Within ωB97M-V/SMD//B3LYP-D4 with 12 explicit outer waters and a learned potential's vibrations, the aqueous conversion of [Fe(C2H6O2)(H2O)4]³⁺ (octahedral, sextet, ligand bound by 2 alcohol OH, protonated at coordinated alcohol O ×2) to [Fe(C2H6O2)(H2O)5]³⁺ (octahedral, sextet, ligand bound by 1 alcohol OH, protonated at alcohol O and coordinated alcohol O) (balanced by liquid water; ligand, in any protonation state: ethylene glycol) (remark: not checked against measurements; unsure by about 10 kJ/mol) is found to have a standard Gibbs energy change at 25 °C of 8.0 kJ/mol.
An O atom (of a hydroxyl; neighbours Zn at 1.97 Å (which has 4 O), Zn at 2.17 Å (4 O), In at 2.20 Å (5 O); H at 0.970 Å; 0.97 Å from the defect) at interstitial H (charge +1; as a hydroxyl; nearest metals Zn at 2.4 Å, In at 2.6 Å, Zn at 2.6 Å, Zn at 2.8 Å and In at 2.9 Å) in a-InGaZnO4 at a low density of 5.24 g/cm³ (smeared by 1 eV, energy axis anchored to the peak position measured for ZnO) was studied in LAK with a full core hole on r²SCAN geometries (remark: not checked against measurements; a learned potential made the glass), where its peak cross-section of the O K-edge absorption (1st of 3 peaks) equals 1.52 Mb, its peak cross-section of the O K-edge absorption (2nd of 3 peaks) equals 0.52 Mb and its peak cross-section of the O K-edge absorption (3rd of 3 peaks) equals 0.53 Mb.
aqueous [Ir(NO3)(H2O)5]²⁺ (octahedral, singlet, ligand bound by 1 O; ligand, in any protonation state: nitrate) was studied in ωB97M-V/SMD//B3LYP-D4 with 12 explicit outer waters, where its total intrinsic atomic orbital charge on the outer waters equals 0.75 e.
Within PBEsol ΔSCF on r²SCAN geometries, Mg on Hf's site next to N on O's site in HfZrO4 (Pc) (polar orthorhombic phase, Hf and Zr in alternate (001) planes, charge -1, on the O site with 2 Hf at 2.04 to 2.14 Å and 1 Zr at 2.17 Å, atom: Mg with 6 O at 1.97 to 2.45 Å and 1 N at 2.27 Å, part of the defect) (remark: such values missed their lab check, which had only other elements; the frozen core may make Mg's shifts 10 to 20% too large) is found to have a core-level Mg 2p binding-energy shift (relative to Mg on Hf's site at charge -2) of -0.15 eV.
An In atom (bonded to 5 O; 3.42 Å from the defect) at interstitial H (charge +1; as a hydroxyl; nearest metals Ga at 2.5 Å, In at 2.6 Å, In at 2.6 Å, Zn at 2.8 Å and In at 2.9 Å) in amorphous InGaZnO_x (In/Ga/Zn molar ratio 2/1/1) was studied in HSE06 on r²SCAN geometries (remark: such values missed their lab check, which had only other elements; a learned potential made the glass), where its quadrupole coupling C_Q of ¹¹⁵In equals -188 MHz.
Within rev-vdW-DF2//r²SCAN+rVV10, the reaction Hf* + 4 Cl* + 2 HNMe2(g) → Hf vacancy + HfCl2(NMe2)2(g) + 2 HCl(g) at a top Hf atom (originally bonded to 4 O and 3 Cl) on chlorinated monoclinic HfO2(-111), with 9.2 Cl per nm² (1.31 nm² cell) (remark: r2SCAN+rVV10 missed its lab check on which materials etch; includes the strain of a crowded layer; may include a rearrangement of the surface) is found to have an overall reaction energy per atom removed of 2.31 eV.
The reaction Hf(OiPr)4 → Hf(OiPr)3* + OiPr* (Hf(OiPr)4 = tetraisopropoxohafnium) on amorphous Al2O3 surface bearing 7.2 OH groups per nm² (surface cell area 2.22 nm²) was studied in optB88-vdW//r²SCAN+rVV10 (remark: r2SCAN+rVV10 missed its lab check on barriers; a higher saddle may lie on the way; an unconfirmed saddle; includes a surface proton's move; one patch of a glass that a learned potential made; other bonds change too; the saddle may be that of another motion; the slab has a lower form), where its activation barrier (from the adsorbed state) equals 0.14 eV.
Cu migration by the vacancy mechanism in CaF2 (Fm-3m) (path: the lowest for long-range travel, on Ca's site, paired with a vacancy of Ca, charge -2) was studied in HSE06 (remark: not checked against measurements), where its migration barrier equals 1.72 eV.
Within ωB97X-D3(BJ), the reactant complex of the gas-phase abstraction IrCl3 + CH3 → IrCl2 + CH3Cl (quartet) is found to have an entropy at 298 K and 1 bar relative to the separated reactants of -149.9 J/(mol K), a Ir-C distance (additional bond between the two reactants) of 2.06 Å, a Ir-C Mayer bond order (additional bond between the two reactants) of 0.95, a total Hirshfeld charge on the first reactant's atoms of 0.00 e and a net spin population on the first reactant's atoms of 2.89.
Within r²SCAN, interstitial molecular O2 in amorphous In-Ga-Zn-O with In:Ga:Zn of 1:4:1 (charge -1, as a superoxide ion, with O bonded to Ga at 2.05 Å, Zn at 2.13 Å, and O bonded to Ga at 2.22 Å) (remark: a learned potential made the glass) is found to have a O-O bond length of 1.315 Å, a highest harmonic wavenumber of the defect's atoms, with the host held of 1212 cm-1 and a mean Bader charge of that O of -0.39 e.
Within rev-vdW-DF2, N* on Si-terminated tetragonal MoSi2(112) with additional Si preadsorbed at a coverage of 16.9 nm⁻² (supercell area of 1.24 nm²) (remark: this method missed its lab check on clean surfaces; the surface itself rearranges; the layer rearranges into a lower form than its reference; the layer has a lower arrangement that the search missed) is found to have a formation energy (against NH3(g) and H2(g)) of 0.09 eV and a change in adsorption energy from the clean surface (positive if weaker) of 0.20 eV.
Within HSE06+D3(BJ)//r²SCAN+rVV10, a 4-atom Al cluster on bare MgO(100) (unreacted with the surface) (remark: the same calculation in r2SCAN+rVV10 missed its lab check) is found to have an energy of the heaped or upright form less the flat-lying form of 0.83 eV.
cubic InPdLi2 (F-43m) was studied in r²SCAN + Boltzmann transport with electron-phonon scattering (remark: this method missed its lab check), where its phonon-limited resistivity at 295 K equals 8.30 μΩ cm and its electron mean free path at 295 K, as ρλ over the phonon-limited resistivity equals 10.9 nm.
Within r²SCAN on r²SCAN+rVV10 geometries, a surface O atom (bonded to 3 Zr, and to Zr of the adsorbate; 0.9 Å below the adsorbate-free surface's top heavy atom) beside the adsorbed product of the step O-H* + Zr(NMe2)4 → O-Zr(NMe2)3* + HNMe2 on hydroxylated (-111) surface of monoclinic ZrO2 with 4.5 bridging OH groups per nm² (surface coverage 0.75 nm⁻²) (remark: the product may have lower forms) is found to have a Bader charge of O (ground state) of -1.37 e and a Bader charge of O (with the core hole, counting its charge) of -0.85 e.
Within PBEsol on r²SCAN geometries, Cu_Ta in a-TaC (average over sites) (remark: not checked against measurements; a learned potential made the glass; only 1 site gave a value; sites were chosen for an easy hop of the host's atom) is found to have a barrier to hop into a neighbouring Ta vacancy of 1.14 eV.
Within scalar-relativistic ωB97M-V, the Sb–Ta pair (neutral atoms, isolated) (zero of energy at infinitely separated atoms, lowest electronic state obtained) (remark: not checked against measurements; lacks spin-orbit coupling, which matters here) is found to have an interaction energy (1.8 Å apart) of 8.732 eV, an interaction energy (2 Å apart) of 1.567 eV, an interaction energy (2.2 Å apart) of -1.319 eV and an interaction energy (2.4 Å apart) of -2.071 eV.
the gas-phase dissociation WOCl4(NHMe2)⁺ (in loosely held pieces) → WOCl3(NHMe2) + Cl⁺ was studied in ωB97M-V//ωB97X-D3(BJ) (remark: not checked against measurements), where its dissociation energy at 0 K equals 6.37 eV.
A C atom (bonded to 2 O and C) of intact adsorbed EtCOOH on Si-terminated bare CoSi2(111) surface (outermost trilayer Si-Co-Si) (surface coverage 0.91 nm⁻²) was studied in r²SCAN on r²SCAN+rVV10 geometries (remark: at best metastable, as a reacted form is lower), where its Bader charge of C (ground state) equals 1.55 e, its Bader charge of C (with the core hole, counting its charge) equals 0.33 e and its adsorbate's gain of Bader electrons with the core hole (which overstates the charge transfer) equals 1.05.
F on C's site next to a vacancy of Si in 4H-SiC (P63mc) (on the hexagonal site of Si and the quasi-cubic site of C, net spin 1 μB at charge -2 and 0 μB at charge -3, in a metastable form at charge -3) was studied in r²SCAN (remark: such values missed their lab check), where its emission width at 0 K (hole capture at charge -3) equals 0.31 eV.
the otherwise clean, siloxane-terminated (0001) surface of α-quartz SiO2 at an adsorbed HF coverage of 7.0 nm⁻² (1.44 nm² supercell) was studied in r²SCAN+rVV10 (remark: a rebuilt layer, which a real surface needn't reach), where its mean Bader charge (added H bonded to 1 O) equals 0.64 e and its mean H-O bond length (added H bonded to 1 O) equals 0.971 Å.
Within PBEsol, randomly placed Si atoms on Co sites in CoSi (P213) (3.1 per 100 lattice sites, or 6% of the Co sites) is found to have a density of 6.58 g/cm³ and a volume change from the perfect crystal with as many sites (uncertain by 0.5 points or more) of 1.8 %.
F-exchanged Si(110):H (one H per top Si atom) with 0.8 H per nm² converted to F (1.25 nm² supercell) was studied in r²SCAN+rVV10, where its mean Bader charge (added F bonded to 1 Si) equals -0.89 e and its mean F-Si bond length (added F bonded to 1 Si) equals 1.619 Å.
Within ωB97M-V//r²SCAN+rVV10, the reaction H* + H* → H2(g) (recombinative desorption) at neighbouring atoms of two dimers in one row (Si-H and Si-H) on H-passivated Si0.5Ge0.5(001) with a 2×1 reconstruction (2.46 nm² supercell) (remark: not checked against measurements; one random arrangement of the alloy) is found to have a reaction energy (to the separated products) of 2.75 eV, a reaction energy (to the adsorbed products, before desorption) of 2.69 eV and a desorption energy of the gaseous product of 0.06 eV.
the gas-phase reaction [Ag(NEt2)]2 → 2 Ag(NEt2) was studied in a collision-limit estimate on r²SCAN-D4//PBE0-D3(BJ) (remark: not checked against measurements), where its log10 of an upper bound on the high-pressure rate constant in s⁻¹ (200 °C) equals -1.0, its log10 of an upper bound on the high-pressure rate constant in s⁻¹ (300 °C) equals 2.7 and its log10 of an upper bound on the high-pressure rate constant in s⁻¹ (400 °C) equals 5.4.
Within scalar-relativistic r²SCAN, an isolated pair of neutral K and V atoms (lowest electronic state found, spin-unrestricted) is found to have an expectation value of S² (0.5 Å apart) of 0.00, an expectation value of S² (0.6 Å apart) of 0.00, an expectation value of S² (0.7 Å apart) of 0.00, an expectation value of S² (0.8 Å apart) of 2.01, an expectation value of S² (0.9 Å apart) of 2.00 and an expectation value of S² (1 Å apart) of 6.01.
Within r²SCAN, S at an interstitial site in cubic ScAl3 (Pm-3m) (ground-state site, S neighbors: 5 Al, host Al off-lattice, S source: H2S, by-product: H2) (remark: not checked against measurements) is found to have a solution energy (without zero-point energy) of 2.29 eV and a solution energy (with zero-point energy) of 2.20 eV.
Within RPBE ΔSCF on r²SCAN+rVV10 geometries, a Ru atom (bonded to 7 C, and to Mo of the surface) of intact adsorbed tricarbonyl(2,3-dimethylbutadiene)ruthenium on clean Mo(110) (surface coverage 0.89 nm⁻²) (remark: its lab check passed, but had no case like this; its calibration, in a metal, may not carry over; at best metastable, as a reacted form is lower; less sure for a transition metal in a compound) is found to have a core-level Ru 3d5/2 binding energy (from the Fermi level, calibrated to one measured line) of 280.65 eV.
Within r²SCAN+rVV10//rev-vdW-DF2, the reaction Sc(acac)* + H* → Sc* + Hacac* on Sc/Si-terminated ScSi(010) (axes c < a < b) (Hacac: acetylacetone (enol), acac: acetylacetonate) (remark: this method puts whole depositions too far uphill; the program warned about an electronic state) is found to have a reaction energy (each species adsorbed separately) of 3.24 eV.
The [011]-oriented step edge on the aluminum-terminated (100) face of cubic AlNi (Pm-3m) (step of single-layer height, not reconstructed, (5 -1 1) vicinal model, terrace width = 10.1 Å, energetically preferred edge termination (PBEsol, midpoint chemical potentials), lowest edge coordination number 7 at Al, step excess ΔN_Al = −1 per period with respect to bulk and terraces, reported for the Al site of coordination number 7 (r_cut = 2.98 Å)) was studied in PBEsol, where its outward displacement from the bulk site (normal to the vicinal surface) equals -0.13 Å and its mean change in its bond lengths from the bulk equals -2.3 %.
the reaction SiH2I2* → SiHI2* + H* on Si-terminated ZrSi2(021) (axes c < a < b) was studied in r²SCAN+rVV10//rev-vdW-DF2 (remark: the same calculation in rev-vdW-DF2 missed its lab check; no saddle, as the path falls straight to the products; further bonds break past the saddle), where its energy of the proposed path's top above the adsorbed reactant equals 0.07 eV and its energy of the proposed path's top relative to the gas-phase reactant equals -0.58 eV.
An aluminum–oxygen divacancy in rhombohedral perovskite AlLaO3 (global-minimum configuration found for each charge state) was studied in r²SCAN (remark: rough, as the host's stress is far from linear; the supercell may bias an open shell's anisotropy; not checked against measurements), where its slope of the formation energy with tensile biaxial strain in the (001) plane (charge -2, Fermi level at the valence band top) equals -85 meV/%, its slope of the formation energy with tensile strain under uniaxial stress along [100] (charge -2, Fermi level at the valence band top, minimum over orientations) equals -75 meV/% and its slope of the formation energy with tensile strain under uniaxial stress along [100] (charge -2, Fermi level at the valence band top, maximum over orientations) equals 11 meV/%.
the gas-phase reaction Al(CH3O)(CH3)2 → AlH(CH3)2 + HCHO was studied in optB88-vdW//PBE0-D3(BJ) (remark: the same calculation in ωB97M-V missed its lab check), where its reaction enthalpy at 298 K equals 216.9 kJ/mol.